Calculated properties

Within DD-r2SCAN, Os on Zr's site in monoclinic ZrO2 (space group P21/c) (net spin 1 μB at charge -1 and 0 μB at charge -2) (remark: the host also self-traps holes; such values missed their lab check) is found to have an Eem for hole capture at q = -2 (vertical, if radiative) of 3.72 eV and a vertical valence-band-to-defect transition energy, initial charge -1 of 5.87 eV.

Within HSE06, a C interstitial in Ge (N↑ − N↓ equivalent to 1 μB at q = +1 and 0 μB at q = 0) (remark: the spin is unsure; such energies were too low in their lab check) is found to have a vertical transition energy for radiative electron capture, initial charge state +1 of 0.36 eV, a Franck-Condon photoionization energy for electron release from charge 0 of 0.75 eV and a vertical valence-band-to-defect transition energy, initial charge +1 of 0.43 eV.

F on N's site next to a vacancy of Ga in wurtzite GaN (space group P63mc) (net spin 2 μB at charge +1 and 1 μB at charge 0) was studied in HISS (remark: the spin is unsure; such values missed their lab check), where its vertical transition energy for radiative electron capture, initial charge state +1 equals 1.76 eV, its Franck-Condon photoionization energy for electron release from charge 0 equals 3.22 eV, its Eem for hole capture at q = 0 (vertical, if radiative) equals 0.84 eV and its vertical valence-band-to-defect transition energy, initial charge +1 equals 2.30 eV.

Within DD-r2SCAN, the complex formed by C on the O site and a H interstitial in monoclinic HfO2 (3-coordinate O site, mean O–Hf bond length 2.08 Å, spin-only moments 0 μB (charge +3) and 1 μB (charge +2), charge +2 in a higher-lying local minimum) (remark: it has rearranged away from the named sites; one charge is never the lowest (negative U); the host also self-traps holes; such values missed their lab check) is found to have an Eem for hole capture at q = +2 (vertical, if radiative) of 3.79 eV and a vertical valence-band-to-defect transition energy, initial charge +3 of 6.13 eV.